Computed values

[r2SCAN+rVV10] BBrGe2O3 [P321, #150]: density = 4.08 g/cm³, energy above competing phases = 118 meV/atom, cohesive energy = 5.03 eV/atom